With r²SCAN+rVV10, we obtain for Rh₃TiH [Pm-3m] a net magnetic moment μ of 0.00 Bohr magnetons per atom.

With r2SCAN, we obtain for Ir₆Zr₂B [Fm-3m] a net magnetic moment μ of 0.00 Bohr magnetons per atom.

Calculations on Ru₄AcB₄ [P4₂/n] with r2SCAN yield a net magnetic moment μ of 0.00 Bohr magnetons per atom.

Calculations on CoMn₂VSb₂ [P-4m2] with r2SCAN yield a net magnetic moment μ of 0.00 Bohr magnetons per atom.

With r²SCAN+rVV10, we obtain for BiSbTe₃ [R3m] a net magnetic moment μ of 0.00 Bohr magnetons per atom.

With r²SCAN+rVV10, we obtain for CaSiSe₃ [C2/c] a net magnetic moment μ of 0.00 Bohr magnetons per atom.

With r2SCAN, we obtain for ordered Mg₀.₈Cd₀.₂O [C2/m] a net magnetic moment μ of 0.00 Bohr magnetons per atom.

Calculations on Bi₂Ca₄Se [Cc] with r²SCAN+rVV10 yield a net magnetic moment μ of 0.00 Bohr magnetons per atom.

With r²SCAN+rVV10, we obtain for MgCa₂As₂ [Cmc2₁] a net magnetic moment μ of 0.00 Bohr magnetons per atom.

Calculations on Tl₂O [R-3m] with r²SCAN+rVV10 yield a net magnetic moment μ of 0.00 Bohr magnetons per atom.

Calculations on Pa3SnB [Pm-3m] with r²SCAN+rVV10 (remark: the magnetic order is undecided) yield a net magnetic moment μ of 0.14 Bohr magnetons per atom.

With r2SCAN, we obtain for ZnPb₂Ba₂F₁₀ [I4/mmm] a net magnetic moment μ of 0.00 Bohr magnetons per atom.